Simulation summary

At the r²SCAN level, PrCu₄Al₈ [I4/mmm, no. 139] shows an E_f of -0.34 eV per atom. According to r²SCAN, Ti₆PtBi [Pm-3, no. 200] has an E_f of -0.42 eV per atom. At the r²SCAN level, Pu₂Pt₃ [Fdd2, no. 43] shows an E_f of -0.99 eV per atom. According to r²SCAN, Zr₃GaC [Cmcm, no. 63] has an E_f of -0.78 eV per atom. According to r²SCAN, Pd₄₈BP₁₅ [Cm, no. 8] has an E_f of -0.50 eV per atom. At the r2SCAN+rVV10 level, AgAuTe₂Se₂ [P2/c, no. 13] shows an E_f of -0.08 eV per atom. At the r2SCANh level, MgAl₂GeN₄ [I-42m, no. 121] shows an E_f of -1.16 eV per atom. At the r2SCAN+rVV10 level, SrSiF₆ [R-3m, no. 166] shows an E_f of -3.86 eV per atom. According to r2SCAN+rVV10, Cs₂ZnSnTe₄ [I-42m, no. 121] has an E_f of -0.80 eV per atom. According to r²SCAN, Li₃CuAg₄ [I4/mmm, no. 139] has an E_f of -0.10 eV per atom. At the r²SCAN level, Co₁₆Ru₄₇Zn [Cm, no. 8] shows an E_f of 0.13 eV per atom. According to r²SCAN, Ti₃TaN₂ [Cmcm, no. 63] has an E_f of -1.33 eV per atom. According to r2SCAN+rVV10, CuAlTeS [I2₁2₁2₁, no. 24] has an E_f of -0.61 eV per atom. According to HSEsol, Ag₁₆In₈Al₈Se₃₁S [P1, no. 1] has an E_f of -0.64 eV per atom. At the r²SCAN level, TaCuGa [Cmcm, no. 63] shows an E_f of -0.26 eV per atom. According to r²SCAN, MnFe5Al4 [Pmmm] has an E_f of -0.17 eV per atom.